Q: What does MEAM (force field) give for B20 AlPd (shear strain of +0.75% between the [110] and [001] directions)?
A: The lowest optical phonon at the zone centre (negative if imaginary) is 92.60 cm⁻¹.

Q: What does PET-OMat-S (machine-learned potential) give for HgRb2Se4Si [I-42m, no. 121]?
A: The lowest optical phonon at the zone centre (negative if imaginary) is 34.70 cm⁻¹.

Task: estimate the r²SCAN result for Al3As3GaP [Cm, no. 8] ((010)-plane biaxial strain: -1.5%, cell clamped out of plane).
Answer: lowest optical phonon at the zone centre (negative if imaginary) 72.21 cm⁻¹, mean electronic relative permittivity 8.515 and long-wavelength refractive index (mean over directions) 2.918

Task: estimate the GGA-PBEsol result for Cu3Mg2Nb [P4/mmm, no. 123].
Answer: lowest optical phonon at the zone centre (negative if imaginary) 99.47 cm⁻¹